Relaxed structures from a DFT study of these cases:
- an O vacancy with added Cl near the interface of amorphous SiO2 on amorphous InGaZnO4
- an O vacancy near the interface of amorphous SiO2 on amorphous InGaZnO4

They can include metastable forms and reference structures, such as a clean host or a free molecule. Learned potentials proposed many of the starting structures, and made any amorphous part.

A periodic cell (ClGa20In20O149Si35Zn20, net moment 1 μB), relaxed in r2SCAN:
245
Lattice="11 0 0 0 11 0 0 0 26.3236" pbc="T T T"
Si 9.359 10.089 0.12
O 7.67 9.999 0.185
O 9.85 0.548 0.458
O 6.815 1.914 0.511
O 1.55 7.523 0.5
Zn 8.922 2.142 0.613
O 4.706 3.736 0.62
Zn 0.479 5.813 0.616
Ga 6.325 0.172 0.748
O 2.203 2.554 0.75
O 2.207 10.5 0.805
In 5.404 5.823 0.917
O 9.57 6.035 1.011
O 6.65 7.493 1.125
O 10.014 9.024 1.179
In 8.625 7.569 1.914
Ga 0.892 8.7 1.932
Zn 3.003 3.916 2.01
In 1.904 1.024 2.193
O 9.079 3.249 2.178
O 1.077 4.759 2.222
O 6.026 10.792 2.495
O 4.287 5.43 2.672
Zn 4.584 9.394 2.695
O 2.673 8.467 2.84
Ga 10.714 3.624 2.877
O 10.937 7.472 3.104
O 0.716 10.265 3.118
O 6.008 2.866 3.192
O 0.477 2.032 3.364
Zn 7.857 2.471 3.407
O 3.494 10.944 3.355
O 3.152 2.558 3.459
Zn 3.645 7.008 3.74
O 8.148 8.566 3.68
Ga 5.54 4.537 3.783
O 7.004 5.653 3.877
Zn 0.772 5.916 3.946
Zn 7.381 10.301 3.857
In 5.011 1.238 4.014
O 8.535 0.842 4.214
O 5.114 8.242 4.236
Ga 2.215 9.861 4.157
O 10.365 4.513 4.519
In 10.61 0.612 4.66
Zn 6.821 7.426 4.841
In 9.94 8.187 4.805
O 2.407 6.148 4.956
Ga 2.506 2.208 5.159
In 8.397 4.926 5.31
O 6.156 10.932 5.285
O 1.713 0.559 5.41
O 4.756 4.611 5.457
O 7.241 3.178 5.653
O 2.642 9.023 5.704
O 8.585 6.939 5.846
O 10.567 9.844 5.783
O 4.206 1.896 5.936
Zn 5.01 9.367 5.933
O 0.199 6.992 6.097
O 10.038 1.816 6.345
O 1.805 3.556 6.267
Ga 3.118 4.949 6.267
In 7.856 1.215 6.355
Zn 10.8 3.61 6.366
Ga 1.913 7.521 6.492
Ga 5.596 3.494 6.731
O 6.183 7.968 6.856
O 9.367 4.753 7.265
In 1.943 10.47 7.258
O 3.19 6.438 7.398
Ga 9.975 6.589 7.471
O 8.093 10.474 7.507
O 6.072 1.833 7.64
Zn 9.964 9.816 7.637
O 4.224 10.13 7.582
Ga 4.451 0.957 7.668
O 6.406 4.904 7.806
O 3.901 3.894 7.879
Zn 5.236 6.605 7.916
Ga 7.478 8.761 7.909
O 1.594 8.569 8.166
O 2.69 1.24 8.252
O 9.197 8.078 8.28
Zn 10.272 1.613 8.383
Ga 2.306 3.023 8.429
O 8.409 2.234 8.498
O 0.267 10.951 8.484
Ga 7.889 4.046 8.596
O 0.469 3.208 8.722
O 0.413 6.077 8.69
Ga 6.769 1.48 9.415
In 2.273 6.936 9.384
O 4.436 7.555 9.494
Ga 10.755 4.66 9.634
O 6.825 8.991 9.636
O 4.982 0.707 9.701
In 4.757 9.591 9.739
Zn 4.758 4.087 9.78
O 8.916 5.012 9.813
Zn 0.875 9.611 9.975
O 6.543 3.28 10.05
O 3.035 3.065 10.237
O 3.443 5.553 10.583
O 2.796 10.079 10.685
In 3.049 1.103 10.841
O 7.535 0.638 10.879
In 8.316 9.599 10.931
O 10.259 10.28 10.867
O 1.377 7.962 11.075
Ga 8.095 5.849 11.239
O 9.692 2.45 11.339
O 0.421 4.959 11.335
O 6.27 5.884 11.302
Ga 4.698 6.799 11.296
Zn 2.272 4.286 11.546
O 9.005 7.357 11.7
Ga 10.517 0.871 11.791
O 1.216 1.548 11.874
In 7.687 2.501 11.89
O 4.739 8.589 11.975
In 0.134 6.923 12.39
O 8.109 4.503 12.543
Zn 10.239 3.917 12.577
In 2.663 8.933 12.674
O 5.749 2.76 12.816
O 3.583 1.263 12.909
O 7.552 9.492 12.895
O 4.374 5.932 13.117
In 6.114 4.785 13.302
O 9.909 0.063 13.421
O 2.408 4.202 13.49
O 2.049 6.927 13.495
Ga 5.739 9.189 13.49
O 5.877 0.183 13.638
Si 5.003 1.543 13.626
Zn 8.526 7.93 13.615
O 10.304 5.56 13.74
O 10.404 8.424 13.739
O 1.377 10.204 13.687
Zn 7.894 0.158 13.88
In 1.775 2.037 13.859
O 10.753 2.722 14.045
Si 2.987 5.678 13.969
O 8.165 2.053 14.076
Si 10.861 9.922 14.133
O 6.621 7.705 14.381
O 4.071 9.146 14.444
Si 9.433 2.563 14.976
O 4.614 2.1 15.087
O 6.373 5.192 15.257
Si 9.778 5.471 15.253
O 8.626 6.633 15.451
O 9.108 4.038 15.576
O 3.337 5.684 15.553
Si 6.965 6.631 15.572
O 10.489 10.083 15.722
O 1.746 1.758 15.833
Si 4.023 9.536 16.027
O 9.693 1.568 16.225
O 0.024 5.73 16.23
O 5.405 10.359 16.261
O 7.943 10.667 16.33
O 2.682 10.328 16.408
Si 9.534 0.015 16.618
Si 4.805 2.257 16.688
Si 2.322 0.818 16.972
O 6.295 1.671 17.032
O 4.499 3.783 17.012
Si 3.568 5.083 17.045
O 6.563 7.183 17.027
O 4.155 8.293 17.028
Si 6.552 0.071 17.125
O 3.748 1.377 17.532
O 2.083 4.791 17.643
Si 0.627 5.505 17.693
Si 5.206 7.418 17.884
O 4.375 6.05 18.076
O 1.308 0.74 18.227
O 9.857 10.782 18.172
O 0.771 6.997 18.318
O 10.615 4.607 18.582
O 6.572 10.572 18.66
Si 10.923 0.653 19.04
O 5.748 8.13 19.248
O 10.2 2.078 19.277
Cl 6.197 3.224 19.522
O 2.77 8.174 19.656
Si 10.439 3.574 19.81
Si 1.377 7.356 19.759
Si 5.951 9.648 19.839
O 4.451 10.078 20.297
O 3.292 3.776 20.363
O 0.196 10.941 20.45
O 1.679 5.964 20.503
O 0.358 8.293 20.602
O 0.779 3.518 20.702
Si 4.831 3.94 20.81
O 9.204 4.072 20.75
Si 3.443 8.972 20.903
Si 1.999 4.487 21.041
O 5.043 5.534 20.958
O 6.824 9.777 21.186
Si 0.68 9.705 21.354
O 2.267 9.756 21.68
O 4.156 7.883 21.886
O 5.036 3.152 22.203
Si 5.041 6.565 22.192
Si 8.91 3.966 22.334
O 6.58 6.97 22.389
O 7.632 3.039 22.632
O 2.194 4.679 22.628
Si 6.844 10.377 22.72
O 6.148 0.846 22.784
O 10.929 9.788 22.759
O 8.98 8.048 22.851
O 10.261 3.442 23.04
O 8.62 5.423 23.045
O 8.427 10.623 23.035
Si 6.196 2.428 23.069
Si 7.93 6.898 23.237
Si 9.505 9.486 23.415
O 4.484 5.736 23.495
O 6.197 9.378 23.79
Si 3.016 5.132 23.93
O 5.86 2.772 24.612
Si 10.648 3.459 24.617
O 2.341 6.42 24.671
O 0.832 2.387 24.835
O 7.625 6.944 24.835
O 3.039 3.792 24.857
O 9.728 9.45 25.001
O 3.086 0.996 25.125
O 2.86 9.141 25.062
O 10.963 4.954 25.199
O 9.209 3.172 25.35
Si 2.333 2.431 25.459
In 8.745 5.274 25.649
In 6.21 8.49 25.622
Si 2.751 7.626 25.69
Si 3.222 10.53 25.875
Si 6.019 3.203 26.164
O 4.299 7.308 26.178
O 6.913 4.571 26.314
O 4.836 10.327 26.303

A periodic cell (ClGa20In20O149Si35Zn20, charge -1), relaxed in r2SCAN:
245
Lattice="11 0 0 0 11 0 0 0 26.3236" pbc="T T T"
Si 9.355 10.083 0.121
O 7.668 10.011 0.173
O 9.856 0.546 0.422
O 6.824 1.92 0.503
O 1.54 7.538 0.491
Zn 8.929 2.137 0.62
O 4.702 3.728 0.617
Zn 0.486 5.817 0.619
Ga 6.325 0.182 0.749
O 2.194 2.566 0.747
O 2.229 10.526 0.8
In 5.396 5.83 0.929
O 9.582 6.036 1.02
O 6.66 7.49 1.119
O 9.999 9.025 1.188
In 8.626 7.554 1.948
Zn 2.991 3.925 2.02
Ga 0.873 8.692 1.95
In 1.906 1.032 2.199
O 9.07 3.259 2.17
O 1.073 4.767 2.222
O 6.021 10.794 2.49
O 4.271 5.429 2.674
Zn 4.581 9.392 2.702
O 2.65 8.465 2.843
Ga 10.706 3.631 2.874
O 10.913 7.471 3.116
O 0.71 10.27 3.115
O 6.002 2.876 3.188
O 0.46 2.032 3.348
Zn 7.853 2.485 3.418
O 3.492 10.941 3.359
O 3.142 2.557 3.458
Zn 3.634 7.01 3.741
O 8.139 8.569 3.702
Ga 5.537 4.546 3.785
O 7.001 5.667 3.872
Zn 7.373 10.306 3.86
In 5.009 1.244 4.014
Zn 0.761 5.919 3.959
O 8.531 0.846 4.209
O 5.101 8.242 4.235
Ga 2.207 9.865 4.159
O 10.363 4.514 4.52
In 10.603 0.616 4.66
In 9.93 8.195 4.83
Zn 6.81 7.43 4.854
O 2.399 6.152 4.963
Ga 2.503 2.216 5.164
In 8.394 4.932 5.311
O 6.148 10.935 5.287
O 1.708 0.567 5.406
O 4.752 4.616 5.46
O 7.237 3.179 5.654
O 2.637 9.028 5.709
O 10.586 9.85 5.799
O 4.202 1.902 5.937
O 8.579 6.942 5.873
Zn 4.997 9.37 5.932
O 0.195 6.993 6.111
O 10.031 1.817 6.349
O 1.8 3.559 6.277
Ga 3.114 4.954 6.271
In 7.847 1.212 6.354
Zn 10.792 3.611 6.365
Ga 1.909 7.526 6.5
Ga 5.594 3.497 6.733
O 6.171 7.969 6.854
O 9.364 4.751 7.275
In 1.926 10.476 7.257
O 3.185 6.441 7.406
Ga 9.967 6.591 7.485
O 8.087 10.472 7.511
O 6.066 1.832 7.644
Zn 9.957 9.82 7.647
O 4.216 10.134 7.587
Ga 4.443 0.96 7.666
O 6.404 4.902 7.815
O 3.897 3.895 7.885
Zn 5.234 6.602 7.92
Ga 7.472 8.756 7.905
O 1.595 8.573 8.18
O 2.684 1.242 8.257
O 9.191 8.082 8.303
Zn 10.265 1.616 8.385
Ga 2.299 3.026 8.431
O 8.403 2.234 8.51
O 0.259 10.954 8.5
Ga 7.896 4.05 8.588
O 0.463 3.206 8.736
O 0.405 6.082 8.709
Ga 6.763 1.482 9.418
In 2.273 6.93 9.392
O 4.434 7.552 9.504
Ga 10.756 4.659 9.646
O 6.813 8.987 9.633
O 4.977 0.712 9.711
In 4.748 9.594 9.728
Zn 4.752 4.088 9.775
O 8.915 5.002 9.827
Zn 0.878 9.605 9.974
O 6.536 3.281 10.066
O 3.028 3.066 10.244
O 3.449 5.551 10.602
O 2.796 10.079 10.698
In 3.051 1.104 10.842
O 7.535 0.641 10.888
In 8.318 9.599 10.903
O 10.268 10.265 10.89
O 1.381 7.959 11.09
Ga 8.102 5.849 11.247
O 6.281 5.904 11.34
Ga 4.701 6.803 11.301
O 9.695 2.444 11.361
O 0.421 4.955 11.352
Zn 2.274 4.285 11.556
O 9.019 7.352 11.711
Ga 10.522 0.863 11.794
O 1.219 1.543 11.892
In 7.683 2.517 11.879
O 4.74 8.588 11.989
In 0.136 6.92 12.399
Zn 10.241 3.913 12.59
O 8.116 4.504 12.557
In 2.663 8.933 12.673
O 5.757 2.764 12.841
O 3.587 1.267 12.919
O 7.551 9.496 12.876
O 4.375 5.939 13.139
In 6.118 4.795 13.31
O 9.923 0.066 13.439
O 2.412 4.201 13.507
O 2.044 6.925 13.519
Ga 5.745 9.192 13.489
Si 5.007 1.544 13.637
Zn 8.529 7.944 13.604
O 5.881 0.184 13.654
O 1.388 10.198 13.715
Zn 7.904 0.169 13.826
O 10.303 5.559 13.755
O 10.405 8.423 13.76
In 1.778 2.036 13.868
Si 2.987 5.679 13.981
O 8.17 2.053 14.089
O 10.76 2.728 14.069
Si 10.868 9.92 14.149
O 6.648 7.726 14.403
O 4.081 9.144 14.458
Si 9.435 2.561 14.989
O 4.614 2.091 15.103
O 6.379 5.208 15.268
Si 9.782 5.467 15.266
O 8.64 6.63 15.489
O 9.111 4.035 15.598
O 3.337 5.684 15.569
Si 6.982 6.641 15.586
O 10.498 10.082 15.741
O 1.754 1.757 15.847
Si 4.031 9.534 16.036
O 9.694 1.567 16.242
O 0.039 5.719 16.236
O 5.408 10.36 16.282
O 2.692 10.326 16.426
O 7.95 10.659 16.359
Si 9.537 0.013 16.63
Si 4.811 2.255 16.699
Si 2.332 0.816 16.984
O 6.301 1.672 17.046
O 4.507 3.782 17.023
O 6.572 7.188 17.043
O 4.158 8.291 17.04
Si 6.559 0.071 17.137
Si 3.576 5.082 17.056
O 3.754 1.38 17.55
O 2.095 4.79 17.663
Si 0.638 5.504 17.699
Si 5.213 7.419 17.893
O 4.385 6.048 18.087
O 1.321 0.734 18.244
O 9.868 10.78 18.185
O 0.779 7.001 18.318
O 10.623 4.612 18.591
O 6.574 10.578 18.676
Si 10.933 0.652 19.049
O 10.215 2.08 19.279
O 5.748 8.133 19.26
Cl 6.203 3.233 19.526
O 2.775 8.181 19.659
Si 10.446 3.575 19.814
Si 1.382 7.362 19.759
Si 5.956 9.65 19.849
O 4.457 10.082 20.311
O 3.295 3.779 20.363
O 1.684 5.97 20.501
O 0.199 10.946 20.464
O 0.363 8.298 20.602
O 0.783 3.525 20.709
O 9.204 4.062 20.745
Si 4.833 3.942 20.815
Si 3.447 8.975 20.911
Si 2.005 4.494 21.043
O 5.042 5.535 20.965
O 6.835 9.778 21.19
Si 0.682 9.706 21.363
O 2.27 9.758 21.686
O 4.155 7.882 21.891
O 5.035 3.145 22.201
Si 5.045 6.567 22.2
Si 8.909 3.966 22.331
O 6.584 6.974 22.384
O 7.63 3.038 22.628
O 2.203 4.693 22.627
Si 6.853 10.375 22.726
O 6.155 0.844 22.784
O 8.983 8.049 22.837
O 10.934 9.782 22.767
O 10.258 3.443 23.038
O 8.621 5.428 23.017
O 8.436 10.624 23.039
Si 6.197 2.426 23.073
Si 7.935 6.898 23.233
Si 9.508 9.479 23.421
O 4.49 5.74 23.501
O 6.206 9.37 23.785
Si 3.015 5.15 23.936
O 5.856 2.771 24.61
Si 10.647 3.469 24.617
O 2.341 6.448 24.655
O 0.835 2.4 24.824
O 7.636 6.942 24.828
O 3.034 3.813 24.86
O 9.725 9.427 25.005
O 3.088 1.017 25.109
O 2.859 9.16 25.055
O 10.965 4.966 25.189
O 9.213 3.179 25.353
Si 2.333 2.445 25.46
In 6.213 8.494 25.631
In 8.743 5.277 25.672
Si 2.747 7.647 25.69
Si 3.231 10.552 25.865
Si 6.017 3.206 26.165
O 4.292 7.321 26.177
O 6.902 4.579 26.3
O 4.848 10.35 26.269

A periodic cell (ClGa20In20O149Si35Zn20, net moment 1 μB), relaxed in r2SCAN:
245
Lattice="11 0 0 0 11 0 0 0 26.3236" pbc="T T T"
O 6.914 4.581 0.016
O 4.82 10.337 0.01
Si 9.35 10.102 0.13
O 7.661 10.008 0.195
O 9.834 0.566 0.452
O 6.803 1.923 0.503
O 1.55 7.534 0.509
Zn 8.908 2.16 0.629
O 4.696 3.753 0.616
Zn 0.479 5.827 0.625
Ga 6.319 0.185 0.759
O 2.201 2.567 0.761
O 2.184 10.509 0.816
In 5.402 5.835 0.926
O 9.572 6.049 1.03
O 6.653 7.502 1.138
O 10.011 9.047 1.196
In 8.629 7.584 1.935
Ga 0.9 8.725 1.937
Zn 3.007 3.929 2.022
In 1.912 1.042 2.209
O 9.073 3.259 2.196
O 1.079 4.773 2.228
O 6.041 10.807 2.509
O 4.297 5.441 2.683
Zn 4.602 9.409 2.704
O 2.686 8.484 2.841
Ga 10.712 3.641 2.885
O 10.946 7.496 3.115
O 0.727 10.282 3.138
O 6.013 2.881 3.194
O 0.478 2.05 3.366
O 3.507 10.961 3.358
Zn 7.864 2.495 3.455
O 3.159 2.573 3.474
Zn 3.656 7.024 3.745
O 8.154 8.573 3.704
Ga 5.554 4.551 3.793
O 7.017 5.668 3.903
Zn 0.784 5.936 3.947
Zn 7.393 10.315 3.874
In 5.024 1.252 4.028
O 8.55 0.851 4.236
O 5.123 8.255 4.246
Ga 2.233 9.874 4.16
O 10.369 4.541 4.524
In 10.629 0.629 4.67
In 9.951 8.204 4.822
Zn 6.825 7.436 4.867
O 2.418 6.168 4.957
Ga 2.528 2.236 5.182
In 8.404 4.943 5.347
O 6.162 10.941 5.297
O 1.735 0.585 5.425
O 4.772 4.623 5.466
O 7.266 3.176 5.637
O 2.654 9.042 5.71
O 10.563 9.867 5.801
O 8.598 6.957 5.878
Zn 5.015 9.376 5.944
O 4.23 1.925 5.958
O 0.208 7.006 6.11
O 10.075 1.855 6.341
O 1.833 3.586 6.285
Zn 10.835 3.65 6.35
Ga 3.14 4.979 6.278
In 7.886 1.226 6.37
Ga 1.921 7.542 6.496
Ga 5.616 3.503 6.74
O 6.183 7.973 6.879
O 9.401 4.762 7.294
In 1.97 10.501 7.268
O 3.178 6.457 7.409
Ga 9.977 6.616 7.485
O 8.101 10.494 7.536
O 4.223 10.163 7.579
Ga 4.481 0.984 7.689
O 6.109 1.841 7.65
Zn 9.979 9.839 7.663
O 6.462 4.895 7.786
O 3.95 3.943 7.911
Ga 7.484 8.777 7.917
Zn 5.267 6.611 7.987
O 1.575 8.603 8.162
O 2.724 1.278 8.295
O 9.2 8.104 8.303
Zn 10.336 1.658 8.36
O 8.458 2.217 8.5
Ga 2.377 3.073 8.49
O 0.294 10.983 8.489
Ga 7.921 4.028 8.612
O 0.382 6.12 8.73
O 0.535 3.236 8.782
Ga 6.823 1.441 9.423
In 2.243 6.981 9.39
O 4.364 7.611 9.472
O 6.816 9.014 9.638
O 5.022 0.702 9.711
Ga 10.755 4.68 9.653
In 4.753 9.607 9.729
Zn 4.88 4.209 9.817
O 8.918 4.954 9.884
Zn 0.874 9.65 9.979
O 6.599 3.232 10.05
O 3.15 3.095 10.282
O 3.359 5.629 10.613
O 6.171 5.872 10.711
O 2.808 10.095 10.702
In 3.067 1.122 10.834
O 10.241 10.305 10.85
O 7.574 0.648 10.934
In 8.311 9.578 10.942
O 1.332 8.011 11.091
Ga 7.933 5.855 11.187
O 0.451 4.969 11.349
Ga 4.704 6.788 11.259
O 9.679 2.504 11.403
Zn 2.302 4.286 11.552
O 8.923 7.323 11.682
Ga 10.491 0.89 11.775
O 1.204 1.565 11.86
In 7.662 2.576 11.879
O 4.744 8.537 12
In 0.117 6.909 12.367
Zn 10.353 3.897 12.595
O 7.843 4.61 12.579
In 2.659 8.931 12.666
O 5.713 2.69 12.849
O 3.561 1.171 12.932
O 7.542 9.458 12.91
O 4.471 5.83 13.095
O 9.899 0.065 13.408
O 2.106 6.878 13.439
O 2.443 4.162 13.497
Ga 5.735 9.137 13.515
In 6.054 4.597 13.63
Zn 8.509 7.877 13.592
O 5.865 0.123 13.676
Si 4.975 1.465 13.65
O 10.242 5.541 13.713
O 10.388 8.409 13.709
O 1.36 10.196 13.69
Zn 7.882 0.174 13.797
In 1.767 1.968 13.865
Si 3.041 5.64 13.935
O 8.152 2.072 14.066
O 10.766 2.71 14.083
Si 10.837 9.91 14.118
O 6.612 7.631 14.38
O 4.061 9.098 14.466
Si 9.424 2.549 14.981
O 4.603 2.065 15.103
Si 9.772 5.457 15.252
O 6.371 5.202 15.504
O 3.406 5.666 15.52
O 8.641 6.632 15.486
O 9.094 4.028 15.577
Si 6.989 6.663 15.647
O 10.453 10.059 15.705
O 1.741 1.732 15.845
Si 4.001 9.502 16.046
O 9.661 1.543 16.221
O 0.041 5.707 16.202
O 5.377 10.332 16.286
O 7.918 10.635 16.348
O 2.653 10.294 16.406
Si 9.504 10.988 16.614
Si 4.78 2.211 16.712
Si 2.301 0.78 16.984
O 6.274 1.64 17.05
O 4.465 3.735 17.016
Si 3.604 5.082 17.028
Si 6.534 0.038 17.142
O 6.598 7.323 17.058
O 4.124 8.275 17.069
O 3.728 1.327 17.553
O 2.113 4.842 17.624
Si 0.637 5.511 17.677
Si 5.218 7.435 17.91
O 4.459 6.02 18.047
O 1.289 0.705 18.238
O 9.839 10.765 18.168
O 0.743 7.004 18.31
O 10.643 4.588 18.562
O 6.555 10.55 18.68
Si 10.898 0.638 19.041
O 10.191 2.074 19.264
O 5.72 8.121 19.299
Cl 6.197 3.258 19.512
O 2.748 8.161 19.665
Si 10.447 3.566 19.8
Si 1.348 7.353 19.757
Si 5.928 9.647 19.87
O 4.425 10.079 20.311
O 3.29 3.79 20.359
O 1.641 5.953 20.489
O 0.153 10.934 20.457
O 0.331 8.289 20.603
O 0.783 3.498 20.698
O 9.218 4.076 20.74
Si 4.828 3.958 20.806
Si 3.416 8.969 20.91
Si 1.99 4.486 21.039
O 5.03 5.552 20.961
O 6.801 9.791 21.214
Si 0.65 9.701 21.358
O 2.237 9.757 21.676
O 4.127 7.888 21.903
O 5.039 3.164 22.194
Si 5.024 6.576 22.203
Si 8.912 3.975 22.325
O 6.561 6.989 22.402
O 7.636 3.039 22.615
O 2.187 4.694 22.624
Si 6.828 10.391 22.747
O 6.138 0.862 22.809
O 10.911 9.786 22.768
O 8.961 8.056 22.859
O 10.257 3.459 23.046
O 8.606 5.433 23.022
Si 6.198 2.447 23.069
O 8.412 10.632 23.058
Si 7.916 6.901 23.24
Si 9.489 9.49 23.43
O 4.475 5.738 23.501
O 6.176 9.394 23.815
Si 3.005 5.138 23.934
O 5.864 2.817 24.607
Si 10.636 3.472 24.626
O 2.336 6.428 24.677
O 7.616 6.94 24.84
O 0.817 2.398 24.851
O 3.025 3.796 24.855
O 9.718 9.448 25.015
O 3.073 1.003 25.139
O 2.855 9.15 25.073
O 10.953 4.968 25.208
O 9.196 3.187 25.358
Si 2.322 2.439 25.47
In 6.208 8.496 25.639
In 8.741 5.287 25.671
Si 2.748 7.634 25.697
Si 3.209 10.538 25.892
Si 6.013 3.22 26.167
O 4.297 7.315 26.182

A periodic cell (ClGa20In20O149Si35Zn20, charge +2, net moment 1 μB), relaxed in r2SCAN:
245
Lattice="11 0 0 0 11 0 0 0 26.3236" pbc="T T T"
O 6.934 4.551 0.056
Si 9.354 10.096 0.141
O 4.794 10.29 0.073
O 7.664 9.975 0.222
O 9.822 0.553 0.524
O 6.791 1.895 0.508
O 1.566 7.498 0.52
Zn 8.899 2.154 0.604
O 4.7 3.739 0.613
Zn 0.468 5.812 0.61
Ga 6.317 0.154 0.76
O 2.209 2.525 0.766
O 2.145 10.44 0.83
In 5.409 5.812 0.9
O 9.556 6.041 1.019
O 6.613 7.509 1.157
O 10.027 9.034 1.2
In 8.602 7.594 1.871
Ga 0.938 8.733 1.895
Zn 3.042 3.891 1.992
In 1.922 1.01 2.206
O 9.104 3.227 2.199
O 1.094 4.741 2.214
O 6.061 10.789 2.526
O 4.328 5.423 2.682
Zn 4.629 9.383 2.694
O 2.753 8.465 2.84
Ga 10.739 3.613 2.884
O 0.021 7.491 3.104
O 6.036 2.851 3.207
O 0.757 10.258 3.151
O 0.517 2.035 3.398
Zn 7.883 2.466 3.427
O 3.523 10.939 3.369
O 3.188 2.555 3.472
Zn 3.696 6.997 3.746
O 8.17 8.552 3.678
Ga 5.569 4.525 3.788
O 7.032 5.638 3.919
Zn 0.837 5.911 3.885
Zn 7.422 10.293 3.869
In 5.043 1.221 4.025
O 8.571 0.837 4.246
Ga 2.264 9.828 4.155
O 5.161 8.235 4.29
O 10.397 4.52 4.527
In 10.656 0.604 4.666
In 9.974 8.168 4.771
O 2.436 6.149 4.948
Zn 6.853 7.409 4.88
Ga 2.552 2.213 5.172
In 8.43 4.923 5.343
O 6.203 10.916 5.311
O 1.748 0.569 5.445
O 4.789 4.599 5.461
O 7.293 3.161 5.641
O 2.649 9.009 5.725
O 8.601 6.946 5.848
O 10.554 9.837 5.766
O 4.255 1.89 5.949
Zn 5.057 9.326 5.981
O 0.185 7.004 6.111
O 10.09 1.845 6.349
O 1.874 3.554 6.311
Zn 10.869 3.652 6.348
Ga 3.176 4.982 6.291
In 7.883 1.218 6.357
Ga 1.901 7.5 6.469
Ga 5.65 3.51 6.738
O 6.242 7.955 6.956
O 9.425 4.761 7.287
In 2.029 10.48 7.262
O 3.025 6.403 7.442
Ga 9.988 6.612 7.499
O 8.177 10.531 7.537
Zn 10.036 9.809 7.622
O 4.262 10.161 7.575
Ga 4.512 0.984 7.675
O 6.138 1.845 7.664
O 6.545 4.886 7.757
O 3.993 3.906 7.895
Ga 7.527 8.847 7.921
O 1.54 8.64 8.195
O 2.746 1.255 8.287
Zn 10.323 1.658 8.345
Zn 5.659 6.62 8.343
O 9.219 8.116 8.292
Ga 2.369 3.055 8.415
O 0.302 0.005 8.473
O 8.476 2.228 8.533
Ga 7.964 4.032 8.617
O 0.528 3.232 8.74
O 0.363 6.14 8.762
In 2.27 6.953 9.374
Ga 6.829 1.473 9.458
O 4.34 7.649 9.455
O 6.837 9.089 9.629
O 5.039 0.713 9.724
Ga 10.778 4.668 9.658
Zn 4.822 4.134 9.782
In 4.762 9.622 9.757
O 8.946 4.946 9.9
Zn 0.868 9.603 9.932
O 6.578 3.27 10.063
O 3.094 3.082 10.231
O 6.274 6.13 10.417
O 3.468 5.586 10.565
O 2.789 10.096 10.685
In 3.043 1.123 10.796
O 10.246 10.309 10.765
O 7.63 0.699 10.96
In 8.32 9.567 10.975
O 1.343 8.013 11.06
Ga 7.942 5.904 11.151
Ga 4.757 6.798 11.239
O 0.532 4.967 11.323
O 9.703 2.558 11.405
Zn 2.398 4.284 11.573
Ga 10.45 0.898 11.712
O 8.952 7.354 11.664
O 1.179 1.517 11.832
In 7.68 2.662 11.912
O 4.772 8.566 11.973
In 0.146 6.896 12.349
O 7.674 4.709 12.535
Zn 10.61 3.828 12.613
In 2.685 8.965 12.659
O 3.561 1.105 12.883
O 5.693 2.684 12.862
O 7.565 9.448 12.925
O 4.532 5.895 13.041
O 9.876 0.036 13.326
O 2.148 6.956 13.396
O 2.487 4.254 13.473
Ga 5.74 9.137 13.527
O 5.875 0.112 13.639
Si 4.957 1.437 13.634
Zn 8.526 7.86 13.6
In 5.986 4.559 13.725
O 10.272 5.5 13.657
O 10.431 8.404 13.672
O 1.345 10.262 13.694
Zn 7.867 0.183 13.823
In 1.703 1.573 13.885
Si 3.084 5.711 13.898
O 8.172 2.088 14.029
O 10.809 2.625 14.081
Si 10.809 9.911 14.093
O 6.594 7.642 14.383
O 4.043 9.121 14.448
Si 9.443 2.545 14.965
O 4.549 1.987 15.088
Si 9.799 5.459 15.206
O 8.66 6.643 15.39
O 9.121 4.032 15.523
O 6.406 5.21 15.544
O 3.482 5.743 15.473
Si 7.008 6.682 15.644
O 10.412 10.073 15.662
O 1.708 1.667 15.866
Si 4.004 9.489 16.049
O 9.642 1.546 16.209
O 0.044 5.729 16.172
O 5.374 10.332 16.258
O 7.901 10.646 16.321
O 2.655 10.267 16.432
Si 9.483 10.993 16.61
Si 4.753 2.197 16.694
O 4.454 3.737 16.914
Si 2.292 0.747 17.028
O 6.254 1.64 17.019
Si 3.633 5.109 16.978
O 4.166 8.251 17.045
Si 6.518 0.04 17.134
O 6.656 7.34 17.061
O 3.713 1.333 17.567
O 2.136 4.879 17.553
Si 0.648 5.514 17.651
Si 5.261 7.425 17.906
O 4.515 6 18.014
O 9.833 10.756 18.151
O 1.284 0.675 18.278
O 0.734 6.996 18.303
O 10.672 4.558 18.521
O 6.543 10.548 18.667
Si 10.875 0.624 19.057
O 10.171 2.064 19.256
O 5.739 8.114 19.297
Cl 6.186 3.26 19.478
O 2.745 8.139 19.658
Si 10.453 3.56 19.779
Si 1.34 7.335 19.755
Si 5.927 9.643 19.868
O 3.293 3.785 20.348
O 4.419 10.062 20.296
O 1.629 5.932 20.482
O 0.102 10.913 20.471
O 0.325 8.27 20.602
O 0.787 3.471 20.677
O 9.238 4.1 20.73
Si 4.832 3.956 20.789
Si 3.407 8.957 20.9
Si 1.986 4.465 21.027
O 5.034 5.55 20.951
O 6.795 9.792 21.215
Si 0.638 9.683 21.357
O 2.228 9.753 21.657
O 4.118 7.88 21.904
O 5.052 3.167 22.181
Si 5.012 6.566 22.197
Si 8.922 3.975 22.31
O 6.547 6.984 22.422
O 7.651 3.032 22.594
O 2.175 4.659 22.619
Si 6.825 10.393 22.746
O 6.139 0.864 22.816
O 10.915 9.759 22.778
O 8.954 8.044 22.893
O 10.266 3.455 23.037
Si 6.21 2.45 23.052
O 8.6 5.417 23.055
O 8.409 10.621 23.066
Si 7.903 6.89 23.25
Si 9.49 9.485 23.435
O 4.461 5.719 23.494
O 6.162 9.41 23.829
Si 3.003 5.094 23.921
O 5.887 2.829 24.598
Si 10.634 3.443 24.615
O 2.326 6.367 24.698
O 3.026 3.748 24.848
O 0.806 2.364 24.865
O 7.595 6.923 24.858
O 9.726 9.468 25.026
O 2.854 9.106 25.079
O 3.059 0.95 25.168
O 10.941 4.935 25.22
O 9.187 3.159 25.34
Si 2.316 2.399 25.466
In 8.742 5.265 25.638
In 6.192 8.475 25.62
Si 2.751 7.585 25.688
Si 3.19 10.486 25.908
Si 6.02 3.202 26.16
O 4.304 7.279 26.168
